Computed values

When BAl5N4P2 [P3m1, #156] is calculated with r²SCAN, the formation enthalpy is -1.1 eV atom⁻¹.
We ran r²SCAN on MgCu2In [P4/mmm, #123] and found that its formation enthalpy is 0.0 eV atom⁻¹.